First-principles data

| formula | space group | system | theory | result |
|---|---|---|---|---|
| tetragonal ZrInTe(1 0 0) | I4/mmm | 8.0 Å thick layer | HSE12s | theoretical band gap 0.00 eV |
| Ti<sub>2</sub>WSi<sub>2</sub> | - | slab cut parallel to the (101) plane, thickness t ≈ 11 Å (ordered-cell indices), Nb substitution at the outermost Ti sites | DFT-PBEsol | work function 4.05 eV |